First-principles data

Within r2SCAN, intermetallic Sc3Ru2Cu (#123) is found to have a density of 6.709 g/cm^3, an average nearest-neighbor distance of 2.746 Å, a unit cell dimension a of 3.238 Å, a c of 9.459 Å and a mean distance between the scandium site and the 8 closest atoms of 2.780 Å. Within r2SCAN, the magnesium rhodium nickel carbide MgRhNi2C (#123) is found to have a density of 7.346 g/cm^3, an average nearest-neighbor distance of 2.081 Å, a unit cell dimension a of 3.809 Å, a c of 3.998 Å and a mean distance between the rhodium site and the 2 closest atoms of 1.999 Å. Within r2SCAN, Sr2Sc2O2S3 (#12) is found to have a density of 3.672 g/cm^3, an average nearest-neighbor distance of 2.258 Å, a unit cell dimension a of 12.54 Å, a lattice parameter b of 3.816 Å, a c of 9.012 Å and a β (conventional cell) of 124.4 deg. Within r2SCAN, CsGaSbH (#156) is found to have a density of 4.741 g/cm^3, an average nearest-neighbor distance of 2.195 Å, a unit cell dimension a of 4.439 Å, a c of 6.679 Å and a mean distance between the antimony site and the 3 closest atoms of 2.704 Å. Within r2SCAN, TiWSi (P4/nmm) is found to have a density of 9.217 g/cm^3, an average nearest-neighbor distance of 2.574 Å, a unit cell dimension a of 3.676 Å, a c of 6.929 Å and a mean distance between the tungsten site and the 8 closest atoms of 2.625 Å. AgCuCdSnSe2S2 (#1) was studied in r2SCAN, where its density equals 5.309 g/cm^3, its average nearest-neighbor distance equals 2.414 Å, its unit cell dimension a equals 5.716 Å, its lattice parameter b equals 5.718 Å, its c equals 7.196 Å and its average distance from Se to its 4 nearest neighbors equals 2.583 Å. the francium scandium indium iodide Fr2ScInI6 (#225) was studied in r2SCAN, where its density equals 4.770 g/cm^3, its average nearest-neighbor distance equals 3.234 Å, its unit cell dimension a equals 12.39 Å and its mean distance between the scandium site and the 6 closest atoms equals 2.894 Å. Within r2SCAN, Ti2Ni (I4/mmm) is found to have a density of 5.920 g/cm^3, an average nearest-neighbor distance of 2.605 Å, a unit cell dimension a of 2.993 Å, a c of 9.670 Å and a mean distance between the nickel site and the 8 closest atoms of 2.605 Å. intermetallic InSn2 (#69) was studied in PBEsol, where its density equals 7.470 g/cm^3, its average nearest-neighbor distance equals 3.244 Å, its unit cell dimension a equals 4.963 Å, its lattice parameter b equals 4.996 Å, its c equals 12.63 Å and its mean distance between the tin site and the 13 closest atoms equals 3.409 Å. ZrAgInAl (Pmmm) was studied in r2SCAN, where its density equals 7.364 g/cm^3, its average nearest-neighbor distance equals 2.952 Å, its unit cell dimension a equals 4.122 Å, its lattice parameter b equals 4.228 Å, its c equals 4.411 Å and its mean distance between the silver site and the 12 closest atoms equals 3.009 Å. ordered In0.75Ga0.25SbSe (#8) was studied in r2SCAN+D3(BJ), where its density equals 5.188 g/cm^3, its average nearest-neighbor distance equals 2.622 Å, its unit cell dimension a equals 13.36 Å, its lattice parameter b equals 8.057 Å, its c equals 8.503 Å and its β (conventional cell) equals 121.6 deg. Sc2AlF9 (P-3m1) was studied in r2SCAN, where its density equals 2.719 g/cm^3, its average nearest-neighbor distance equals 1.888 Å, its unit cell dimension a equals 5.485 Å, its c equals 6.750 Å, its average distance from Al to its 6 nearest neighbors equals 1.808 Å and its average distance from Sc to its 6 nearest neighbors equals 2.011 Å.